1. rhombohedral ZnInGaO<sub>4</sub> (space group #160), cadmium-on-gallium substitution: DFT-HSE06 d<sub>NN</sub>(Cd–O) at q = +1 2.10 angstrom, Δr(Cd) from the lattice site, q = +1 0.06 angstrom
2. a-SiO<sub>2</sub> terminated by OH at an areal density of 4.1 nm⁻², band of the Si-O stretch of OH bonded to Si (mixed with the motion of the slab's own bonds; Si-O stretch of O bonded to Mo and Si; the higher in wavenumber of 2 such; 4 modes per cell) at the reacting site after the step O-H* + O-MoOCl3* → (O)2MoOCl2* + HCl (earlier: MoOCl4 binds at O-H and loses Cl as HCl), 1.5 nm² cell: DFT-PBEsol (remark: not checked against measurements; one small patch, and a learned potential made the glass; another conformer than in r2SCAN+rVV10; the product may have lower forms; rough, from few k-points) IR intensity per cell summed over both in-plane directions 740 km/mol
3. zinc-blende GaAs, hydrogen interstitial complexed with a sulfur-on-arsenic substitution, charge +1, spin 1/2, about C3v symmetry, nucleus: As with 4 Ga at 2.42 to 2.46 Å, 3.64 Å from the atom with the most spin, mean of 3 alike: DD-PBE0 on HSE06 geometries (remark: this charge is never the stable one; the isotropic part lacks core polarization) Fermi contact hyperfine constant of ⁷⁵As 11.0 MHz, axial component T of the As-75 hyperfine tensor (A∥ = a<sub>iso</sub> + 2T) 0.94 MHz
4. wz-GaN:Ca,Zr with 16.7% Ca and 16.7% Zr as percentages of all cation sites, (0001) film at +2% biaxial strain, one quasi-random Ga32Ca8Zr8N48 cell, single domain: r²SCAN+rVV10 (remark: not checked against measurements) C11 228 GPa, C12 113 GPa, C13 102 GPa, C33 187 GPa, C44 73 GPa
5. alpha-Al<sub>2</sub>O<sub>3</sub> (space group #167), sodium-on-aluminum substitution, net spin 2 μB at charge +2 and 3 μB at charge +1, in a metastable form at charge +1: DD-r²SCAN + one-dimensional multiphonon theory with HSE06 coupling (remark: the spin is unsure; a lower electronic state was found; the carrier changes its orbital on the way; from an extrapolated curve; other routes probably dominate; such values missed their lab check badly, and real capture can be far faster) direct multiphonon electron capture cross-section at 300 K, charge state +2 3.6e-19 cm²
6. bare Ge(100), with buckled dimers (p(2×2)), band of the antisymmetric N-C stretch of CH3 bonded to N (mixed with the rock of CH3 bonded to N; the higher in wavenumber of 2 such; 4 modes per cell) at the reacting site after the step Hf(NMe2)4 → Hf(NMe2)3* + NMe2*, 1.3 nm² cell: rev-vdW-DF2 (remark: not checked against measurements; the product may have lower forms) I<sub>IR</sub> per cell (E ⊥ surface) 13 km/mol
7. HfO<sub>2</sub>(001) (monoclinic, hydroxylated, bridging OH at 7.6 nm⁻²), surface Hf atom (bonded to 6 O, and to O of the adsorbate; 1.1 Å below the adsorbate-free surface's top heavy atom) beside intact adsorbed acetic acid, coverage 0.95 per nm²: PBEsol ΔSCF on r²SCAN+rVV10 geometries (remark: its lab check passed, but had no case like this; at best metastable, as a reacted form is lower; less sure for a transition metal in a compound) hafnium 4f7/2 core-electron binding energy shift (ΔCEBE) from the same level in the substrate 0.07 eV
8. wurtzite GaN with Fe on 4.17% of the cation sites, stress-free, one quasi-random Ga46Fe2N48 cell, single domain: r²SCAN+rVV10 (remark: not checked against measurements) stress-form piezoelectric constant (e33) 0.78 C/m2, stress-form piezoelectric constant (e31) -0.43 C/m2, stress-form piezoelectric constant (e15) -0.30 C/m2, effective thin-film piezoelectric coefficient e<sub>31</sub>,f -0.63 C/m2
9. clean (111) surface of iridium, band of the Ir-F stretch of F bonded to Ir and Mo (2 modes per cell) at the reacting site after the step MoF6 → MoF5* + F*, 1.0 nm² cell: rev-vdW-DF2 (remark: not checked against measurements; the product may have lower forms) I<sub>IR</sub> per cell (E ⊥ surface) 6.7 km/mol
10. amorphous As2Se3, one He atom, at one cell's bottleneck, centred 2.32 Å from the nearest atom of the undisturbed glass, closest contact He to As 2.68 Å: r²SCAN on r²SCAN+rVV10 geometries (remark: not checked against measurements; a learned potential made the glass) bottleneck energy of the easiest permeation path through the glass, relative to the permeant in vacuum 0.47 eV, diffusion barrier (highest point on the lowest-barrier path through the glass, relative to the lowest-energy site) 0.44 eV
11. cubic ordered AlSb<sub>0.125</sub>As<sub>0.875</sub> (space group #216), tin-on-arsenic substitution, an ordered alloy, on the 24g site with 4 Al neighbours at a mean 2.47 Å, in the growth that favours it most, with chemical potentials relative to the elements of 0 eV for Sn and -1.25 eV for As: r²SCAN with HSE06 band edges (remark: not checked against measurements) formation energy E<sub>f</sub> of the defect with charge 0 for a Fermi level at the top of the valence band 1.30 eV, formation energy E<sub>f</sub> of the defect with charge -1 for a Fermi level at the top of the valence band 2.15 eV, defect formation energy at mid-gap 1.30 eV
12. amorphous indium gallium zinc oxide with an atomic ratio of In:Ga:Zn = 5:1:6, O atom (bonded to 2 In, 1 Ga and 1 Zn; 3.94 Å from the defect) at an O vacancy with one H 2.7 Å away (charge -1; as H on metal; the missing O was bonded to 1 In and 3 Zn; the metals nearest to the vacant site are Zn at 1.6 Å, Zn at 1.8 Å, In at 2.0 Å, Zn at 2.2 Å and Zn at 3.1 Å): DFT-r2SCAN (remark: such values missed their lab check; a learned potential made the glass; it may ionize in a larger cell; metals trap two of the electrons, and in HSE06 such forms are almost never as stable as charge +1) C_Q(¹⁷O) 3.33 MHz, quadrupolar asymmetry parameter η<sub>Q</sub> 0.56
13. wurtzite BeO (space group P63mc), interstitial Pd: DFT-HSE06 (remark: a lower state may be missing; this method missed its lab check on levels) zero-phonon line energy E<sub>ZPL</sub> for capture of an electron by the defect with charge +1 5.51 eV, relaxation energy E<sub>rel</sub> (electron capture, initial charge +1) 1.33 eV, mean energy of the phonons coupled to electron capture by a center of charge +1 95 meV, classical electron capture barrier for charge state +1 3.29 eV, PL peak position for radiative electron capture by the +1 charge state 4.18 eV, photoluminescence linewidth at 300 K for recombination of a conduction-band electron with the defect in charge state +1 0.86 eV
14. hexagonal La<sub>2</sub>O<sub>3</sub>, cobalt-on-lanthanum substitution, charge -1, spin 3/2, about C3v symmetry, nucleus: Co with 4 O at 2.00 to 2.08 Å, part of the defect and with the most spin: DD-PBE0 on HSE06 geometries Voronoi spin population of the atom 2.717 electrons
15. gaseous Ir(allyl)(CO)2, name: (allyl)dicarbonyliridium: CCSD(T)//ωB97X-D3(BJ) (remark: not checked against measurements) VIE 8.27 eV, adiabatic ionisation energy 8.13 eV, vertical EA 0.29 eV, adiabatic electron affinity 0.62 eV, vertical detachment energy (VDE) of the anion 0.84 eV
16. amorphous CaMgSi2O6, reaction Si-O + NH3 → Si-NH2 + H-O of one molecule with one Si-O bond, at one 1.62 Å bond picked for a low transition state, with the attacked Si bonded to 4 O, and the leaving O to 1 Si, 2 Mg and 1 Ca at angles of 77°, 96° and 147° to the bond: r²SCAN+rVV10 (remark: a learned potential made the glass) theoretical Γ-point band gap of the cell before the molecule is introduced 4.42 eV, theoretical band gap E<sub>g</sub> of the simulation cell (Γ point, pre-reactive complex) 4.47 eV